DFT results

At the DD-r²SCANH level, BeCN2 (space group I-42d, no. 122) shows a calculated bandgap of 7.1 eV.

At the HSEsol level, TlAu3S2 (space group P-3m1) shows a calculated minimum direct energy gap of 1.88 eV, a density of 9.43 g cm⁻³ and an energy relative to competing phases of 66 meV atom⁻¹.